DFT results

DFT (PBEsol) gives monoclinic ordered Mg<sub>0.5</sub>Cd<sub>0.25</sub>Zn<sub>0.25</sub>O in Pm ((001) biaxial strain, ε = -2%) (remark: without LO-TO splitting) a top zone-centre optical mode of 607 cm^-1.

MACE-MPA-0 (machine-learned potential) predicts that orthorhombic Ba<sub>2</sub>BiNbO<sub>6</sub> in Amm2 (at 7.5 GPa) has a volume of 16 Å^3/atom.

SevenNet-l3i5 (machine-learned potential) gives Nb2WCN2 in I4mm, no. 107 a volume of 11 Å^3/atom.

r2SCAN meta-GGA predicts that orthorhombic In<sub>2</sub>AlSb<sub>3</sub> in Imm2 has a density of 5.191 g/cc, a mean nearest-neighbour distance of 2.729 angstrom, a unit-cell parameter a of 4.545 angstrom, a b-axis lattice constant of 13.62 angstrom, a unit-cell parameter c of 6.425 angstrom and a mean Sb-site bond distance (CN = 4) of 2.784 angstrom.